DFT results

Compound; Symmetry; System; Theory; Remark; Result
methylated amorphous SiO2 (a model of SiOCH), with 2.8 Si-CH3 and 1.4 OH per nm²; -; "TiBr4 adsorbed on a full inhibitor layer of (dimethylamino)trimethylsilane (bound by SiMe3(NMe2) + H* → SiC3H9* + C2H7N; 0.7 per nm²), 1.45 nm² cell"; r²SCAN+rVV10; "one patch of a glass that a learned potential made; the slab may have a lower form"; "shortest distance from the molecule's Br to the surface's Si 3.84 Å; height of the precursor's Ti above the undisturbed layer's top heavy atom -0.5 Å; net Bader charge of the adsorbed molecule 0.03 e"
NiSi; Pnma; Ni-rich by 0.2 at.%; PBEsol + dilute-defect thermodynamics; the same calculation in r2SCAN missed its lab check on diffusion in compounds; "effective activation energy at 300 °C of diffusion by the Si vacancy, formation plus migration (along a) 2.30 eV; effective activation energy at 300 °C of diffusion by the divacancy, formation plus migration (along a) 3.60 eV; effective activation energy at 300 °C of diffusion by the Ni interstitial, formation plus migration (along a) 2.50 eV; effective activation energy at 300 °C of diffusion by the Si interstitial, formation plus migration (along a) 5.40 eV"